Calculated properties

PBEsol run on Ca2Ag in I4/mcm, neutral O interstitial, 24-atom cell finished: density of states within about 0.4 eV of the Fermi level = 0.703 states/eV per atom
r2SCAN+D3(BJ) run on ordered PtS₀.₂Se₁.₈ in P3m1 (remark: doubtful) finished: density of states within about 0.4 eV of the Fermi level = 0.211 states/eV per atom